Computed values

According to MACE-MPA-0 (machine-learned potential), NaInO (P4/mmm, no. 123) has a bulk modulus B of 61 GPa. At the LDA level, SiGe (P6₃/mmc, no. 194) shows a bulk modulus B of 86 GPa.